| Crystal | System | Theory | Remark | Result |
|---|---|---|---|---|
| N dopant at the O site of amorphous In-Ga-O with cation ratio In:Ga = 2:1 | at an O site originally bonded to Ga at 1.87 Å, Ga at 1.89 Å, In at 2.41 Å, In at 2.47 Å | r2SCAN meta-GGA | a learned potential made the glass; not checked against measurements, and a related check on crystals missed; one site in one model | O-vacancy filling reaction energy vs. ½N₂ (q_empty = 0, q_filled = -1, EF at CBM, favorable below zero) -0.64 eV; O-vacancy filling reaction energy vs. ½N₂ (q_empty = +2, q_filled = -1, EF at CBM, favorable below zero) 0.25 eV |
| N on O's site in amorphous In2O3 | at an O site originally bonded to In at 2.09 Å, In at 2.14 Å, In at 2.17 Å | DD-PBE0 | a learned potential made the glass; not checked against measurements, and a related check on crystals missed; one site in one model | O-vacancy filling reaction energy vs. ½N₂ (q_empty = +2, q_filled = -1, EF at CBM, favorable below zero) 2.39 eV |
| F dopant at the O site of amorphous Ga-Zn-O with cation ratio Ga:Zn = 1:1 | at an O site originally bonded to Ga at 1.84 Å, Ga at 1.86 Å, Zn at 1.94 Å | HSE06 hybrid DFT | a learned potential made the glass; not checked against measurements; one site in one model | O-vacancy filling reaction energy vs. ½F₂ (q_empty = 0, q_filled = +1, EF at CBM, favorable below zero) -3.37 eV; O-vacancy filling reaction energy vs. ½F₂ (q_empty = +2, q_filled = +1, EF at CBM, favorable below zero) -4.53 eV |
| F dopant at the O site of amorphous In-Zn-O with cation ratio In:Zn = 1:2 | at an O site originally bonded to Zn at 1.96 Å, Zn at 2.03 Å, In at 2.06 Å, In at 2.46 Å | HISS | a learned potential made the glass; not checked against measurements; one site in one model | O-vacancy filling reaction energy vs. ½F₂ (q_empty = 0, q_filled = +1, EF at CBM, favorable below zero) -4.08 eV; O-vacancy filling reaction energy vs. ½F₂ (q_empty = +2, q_filled = +1, EF at CBM, favorable below zero) -6.66 eV |